DFT results

[optB88-vdW//rev-vdW-DF2] bond scission Rh(CH2CHCH2)(CO)2* → Rh(CH2CHCH2)(CO)* + CO* on Si-terminated MnP-structure RhSi(011) (b < a < c) bearing 12.6 Si per nm², 1.58 nm² cell (remark: the same calculation in rev-vdW-DF2 missed its lab check on clean surfaces' barriers; the barrier may be too high, as the path starts above the reactants' lowest state; the search may have missed a lower arrangement of the layer; the clean surface's value is doubtful): change in apparent activation energy relative to the clean surface, both measured from the gas phase = 1.23 eV
[HSE06 on r2SCAN geometries] a-In–Ga–Zn–O with cation ratio In:Ga:Zn = 1:1:2, O atom (bonded to 2 In, 1 Ga and 1 Zn; 2.96 Å from the defect) at an O vacancy holding two H (charge 0; as two H on metals; the missing O was bonded to 1 In, 1 Ga and 2 Zn; nearest metals In at 2.1 Å, Zn at 2.1 Å, Zn at 2.1 Å, Ga at 2.5 Å and Zn at 3.4 Å) (remark: such values missed their lab check; a learned potential made the glass; the sign means little, as η is near 1): oxygen-17 quadrupolar coupling C_Q = 2.45 MHz